DFT results

## Pt2IrNiSi4 (Pm, no. 6), +3% uniaxial strain along [001], other dimensions held
DFT-PBE results
calculated band gap: 0.00 eV